Simulation summary

r2SCAN+rVV10 predicts that the reaction BH3(g) + H* → BH2* + H2(g) (exchange with a surface group; the two bonds swap partners) at a surface Si atom at a step's edge on H/Si(001)-(2×1) with unrebonded SB-type steps (cell cross-section 4.73 nm² parallel to the surface) has a zero-point correction to the adsorption energy before reaction of 0.14 eV and a zero-point correction to the reaction energy (from the separated reactants to the separated products) of -0.09 eV.